DFT results

- porous methylated silica glass (SiCOH) containing two CH3 groups per three Si (modeled by Si27C18O45H54), reaction Si-O + HCl → Si-Cl + H-O of one molecule with one Si-O bond, at one 1.63 Å bond picked for a low transition state, with the attacked Si bonded to 3 O and 1 C, and the leaving O to 2 Si at an angle of 144° to the bond, before the molecule comes: r²SCAN+rVV10 (remark: the glass is a bond-switching model) Bader charge of the attacked Si 3.16 e, Bader charge of the leaving O -1.65 e
- gaseous Ru(C6H6)(C4H6)⁺, doublet, cation of: (benzene)(butadiene)ruthenium: ωB97X-D3(BJ) Hirshfeld charge on the Ru atom 0.42 e, Hirshfeld charge on the benzene ligand 0.42 e, Hirshfeld charge on the butadiene ligand 0.16 e, Hirshfeld spin population on the Ru atom 0.69, Hirshfeld spin population on the benzene ligand 0.10, Hirshfeld spin population on the butadiene ligand 0.21
- clean Si-Co-Si trilayer-terminated CoSi2(111), surface Si atom (bonded to 3 Co and 2 Si, and to I of the adsorbate; level with the adsorbate-free surface's top heavy atom) beside reacted HI (split into I (on Co and Si) and H (on Co)), θ = 0.91 nm⁻²: r²SCAN+rVV10 (remark: other products may be lower) shortest bond length Si-Co 2.20 Å, longest bond length Si-Co 2.29 Å, shortest bond length Si-Si 2.60 Å, longest bond length Si-Si 2.61 Å, bond length Si-I (to the adsorbate) 2.72 Å
- pristine (111) facet of Cu, ordered monolayer of the carboxylic acid C7HF5O2 (R-COOH → RCOO* + ½ H2, R = pentafluorophenyl), areal density 3.04 nm⁻², 1-molecule supercell: optB88-vdW on rev-vdW-DF2 geometries (remark: this kind of calculation missed its lab check; such changes were mostly too negative; noisy by about 0.05 eV) change in work function on coating 0.10 eV
- Si DB with Si_2O backbonding near the HfO2/Si(001) interface, 0.4 Å into the Si from interface 1, the upper (001) face of Si against HfO2, total charge 0, reaction: Si• + HF → Si-F + H: HSE06 (remark: one path at one site in one model; the released atom ends up bonded, not free; an end point may not be fully relaxed; more than one step, with one saddle converged; not checked against measurements) reverse barrier 1.24 eV
- the reaction SiH3Cl* → SiH3* + Cl* on Si-terminated Mo5Si3(110): harmonic transition-state theory on r²SCAN+rVV10//rev-vdW-DF2 (remark: the same calculation in rev-vdW-DF2 missed its lab check on barriers; a lower path, on which other bonds change too, may exist; it probably has a faster way to split) log10 of the forward rate constant in s⁻¹ (200 °C) 0.5, log10 of the forward rate constant in s⁻¹ (300 °C) 2.6, log10 of the forward rate constant in s⁻¹ (400 °C) 4.1, log10 of the backward rate constant in s⁻¹ (300 °C, per site at unit coverages) -4.3, log10 of the reaction probability per collision from the gas (300 °C) -1.4
- gaseous IF, name: iodine monofluoride: ωB97X-D3(BJ) zero-point energy 0.040 eV, harmonic wavenumber 643 cm-1
- gas-phase dissociative electron attachment e⁻ + CF3OCF=CF2 → CF2CFO + CF3⁻, parent molecule: perfluoro(methyl vinyl ether): PBE0-D3(BJ)//ωB97X-D3(BJ) (remark: not checked against measurements) thermochemical threshold energy at 0 K 0.65 eV
- bixbyite-structure In2O3(111) fluorinated to 3.4 F per nm², reaction In(OCH3)2* + F* + Si(CH3)3(OCH3)(g) → In(OCH3)3* + SiF(CH3)3(g) at a top In atom (originally bonded to 3 O and 3 F), 1.78 nm² surface cell: RPBE//r²SCAN+rVV10 (remark: not checked against measurements) reaction energy of the ligand's uptake -0.14 eV
- amorphous InGaZnO4 (cooled at 270 K/ps), O atom (neighbours Ga at 1.86 Å (which has 5 O), Ga at 1.87 Å (3 O), Zn at 1.95 Å (5 O); 3.23 Å from the defect) at an O vacancy (charge 0; the missing O was bonded to 1 In, 2 Ga and 1 Zn; nearest metals Ga at 1.5 Å, Zn at 1.7 Å, Ga at 2.4 Å, In at 2.5 Å and In at 3.5 Å): r²SCAN with half a core hole (remark: such values missed their lab check; a learned potential made the glass) shift of the onset of the O K-edge absorption (relative to the same atom without the defect) -0.60 eV, shift of the centroid of the O K-edge absorption (relative to the same atom without the defect) -0.06 eV
- amorphous In-Ga-Zn oxide (In:Ga:Zn = 5:1:6), O atom (bonded to 3 In and 1 Ga; 3.59 Å from the defect) at an O vacancy (charge +2; the missing O was bonded to 1 In, 1 Ga and 2 Zn; nearest metals Zn at 2.0 Å, Ga at 2.1 Å, In at 2.3 Å, Zn at 2.8 Å and Zn at 3.0 Å): HSE06 on r²SCAN geometries (remark: such values missed their lab check; a learned potential made the glass) quadrupole coupling C_Q of ¹⁷O -2.17 MHz
- decomposition of surface-bound Ni(CH3C(O)CHC(CH2)O)(acac) to adsorbed nickel mono(acetylacetonate) and adsorbed CH3C(O)CHC(CH2)O on the nickel (111) surface, acac: acetylacetonate: harmonic transition-state theory on r²SCAN+rVV10//rev-vdW-DF2 (remark: the same calculation in rev-vdW-DF2 missed its lab check on barriers) log10 of the backward rate constant in s⁻¹ (300 °C, per site at unit coverages) 9.3
- α-cristobalite SiO2(101) with 4.9 single silanols per nm², band of the rock of CH3 bonded to C (the 2nd highest in wavenumber of 4 such; 4 modes per cell) at the reacting site after the step O-H* + Mo(NtBu)2(NMe2)2 → O-Mo(NtBu)2(NMe2)* + HNMe2, 1.6 nm² cell: PBEsol (remark: not checked against measurements; the product may have lower forms; rough, from few k-points) infrared intensity (per cell, summed over both in-plane directions) 5.9 km/mol
- adsorbed Si2Cl6 on 4H-SiC(0001):OH with every surface Si site bearing one OH, molecular adsorption, coverage 1.02 nm⁻²: HSE06-D3//r²SCAN+rVV10 (remark: not checked against measurements; an idealized termination) adsorption energy (negative if bound) -0.59 eV
- amorphous In-Ga oxide (In:Ga = 1:1), In atom (bonded to 6 O at 2.03 to 2.47 Å), defect-free, quenched sample 3: HSE06 on r²SCAN geometries (remark: such values missed their lab check, which had only other elements; a learned potential made the glass) quadrupole coupling C_Q of ¹¹⁵In 219 MHz
- D019 ZrNi3 (P63/mmc, #194), cell and coordinates from the r²SCAN meta-GGA: HSE06 + Boltzmann transport with a constant mean free path (remark: the same calculation in r2SCAN missed its lab check; a component's sign depends on the scattering that is assumed; so anisotropic that a polycrystal's value can lie far from the mean) ordinary weak-field Hall coefficient at 295 K (negative if electron-like) (field along a) -4.00 ×10⁻¹⁰ m³/C, ordinary weak-field Hall coefficient at 295 K (negative if electron-like) (field along c) 11.8 ×10⁻¹⁰ m³/C, ordinary weak-field Hall coefficient at 295 K (negative if electron-like) (averaged over directions) 1.26 ×10⁻¹⁰ m³/C
- atomic O adsorbed on Mo(110) precovered with 9.1 O per nm², 1.75 nm² cell: optB88-vdW//rev-vdW-DF2 (remark: the same calculation in rev-vdW-DF2 missed its lab check on clean surfaces) formation energy (against H2O(g) and H2(g)) -1.37 eV
- reaction Ti(CH3CH(CH2)CH3)(CH3)Cl2* → Ti(CH3C(CH2)CH3)(CH3)Cl2* + H* on Al-terminated γ-TiAl(110): rev-vdW-DF2 (remark: this method missed its lab check; further bonds break past the saddle) activation barrier from the adsorbed reactant 0.88 eV
- Ru (P63/mmc, #194), atomic nitrogen adsorbed on the (0001) surface, (01-19) vicinal slab, no reconstruction, alternating A/B steps, avg. terrace width 10.5 Å, coverage: 1 N per 8.1 Å of step, site: hcp at B step (close-packed, triangular microfacet), N-Ru bonds: 2 terrace + 1 step foot: PBEsol (remark: not checked against measurements) energy relative to its best terrace site 0.48 eV
- the gas-phase ion-pair formation e⁻ + ZrCl2I → ZrCl2⁺ + I⁻ + e⁻: CCSD(T)//ωB97X-D3(BJ) (remark: not checked against measurements) thermochemical threshold energy at 0 K 8.09 eV
- CH3CH2CH3* → CH3CH2CH2* + H* on Al/Sc-terminated Al3Sc(111): rev-vdW-DF2 C-H distance in the transition state (breaking bond) 1.77 Å, magnitude of the transition state's imaginary frequency (rigid slab) 570 cm-1, net Bader charge on the adsorbate in the transition state -0.91 e, zero-point correction to the forward barrier -0.22 eV
- H-covered Si(110) surface, apart from the reacting sites, reaction CH3* + H* → CH4(g) (recombinative desorption) at two bonded surface atoms (Ge-CH3 and Ge-H), 1.25 nm² surface cell: RPBE//r²SCAN+rVV10 (remark: not checked against measurements) reaction energy (to the separated products) 0.35 eV, reaction energy (to the adsorbed products, before desorption) 0.47 eV, desorption energy of the gaseous product -0.13 eV
- α-Al2O3, tantalum interstitial: r²SCAN with HSE06 band edges (remark: a lower state may be missing; the guest may have taken a host atom's site; an unsure finite-size correction) zero phonon line (hole capture at charge +3) 4.22 eV, relaxation energy (hole capture at charge +3) 1.87 eV, emission width at 300 K (hole capture at charge +3) 0.86 eV
- Cl⁻ + MoO(OH)⁺ ion-pair channel of gas-phase MoOCl(OH) under electron impact: ωB97M-V//ωB97X-D3(BJ) (remark: not checked against measurements) thermochemical threshold energy at 0 K 8.62 eV
- gas-phase dissociative ionization e⁻ + GeHMe3 → GeHMe2⁺ + CH3 + 2 e⁻: B2GP-PLYP-D3(BJ)//ωB97X-D3(BJ) (remark: not checked against measurements) thermochemical threshold energy at 0 K 10.06 eV
- cubic diamond (C), substitutional gold, lowest-energy configuration for each charge state: r2SCAN (remark: the spin is unsure) transition level above valence band (0/-1) 3.02 eV, pressure coefficient of the transition level's height above the valence band (0/-1) 4 meV/GPa, pressure coefficient of the transition level's depth below the conduction band (0/-1) 2 meV/GPa
- gaseous CoBr(CO)3, name: bromotricarbonylcobalt: B2GP-PLYP-D3(BJ)//ωB97X-D3(BJ) (remark: a ground state's spin is unsure) electronic energy of the singlet relative to the triplet -0.13 eV
- gaseous ZrCp2, name: bis(cyclopentadienyl)zirconium: binary-encounter-Bethe (BEB) theory on Hartree-Fock orbitals with an ωB97M-V threshold (remark: not checked against measurements; Hartree-Fock's electronic state may differ from DFT's) peak total electron-impact ionization cross section 27.7 Å², electron energy at the peak of the ionization cross section 69 eV
- S-loss channel forming CrS2⁻ in DEA to gaseous CrS3: r²SCAN-D4//ωB97X-D3(BJ) (remark: not checked against measurements) thermochemical threshold energy at 0 K 0.40 eV
- one W atom on unsupported monolayer h-BN with a di-vacancy defect: HSE06+rVV10 on r²SCAN+rVV10 geometries (remark: not checked against measurements; assumes that the spin changes freely; leaving the opening costs more) barrier to pass through the sheet from where it lands 1.11 eV
- single Rh adatom at a close-packed step on the Ta(110) surface: PBEsol distance to the nearest Ta atom (at the step's foot) 2.43 Å, Bader charge (at the step's foot) -1.00 e, magnitude of its Hirshfeld spin moment (at the step's foot) 0.00 μB
- clean (110) surface of tungsten, reaction RuCpEt(CO)2 → Ru(C5H5)(CO)2* + Et* (RuCpEt(CO)2 = dicarbonyl(cyclopentadienyl)(ethyl)ruthenium), 1.13 nm² supercell: rev-vdW-DF2//r²SCAN+rVV10 (remark: not checked against measurements) reaction energy (from the separated reactants to the adsorbed products, with the surface annealed) -5.03 eV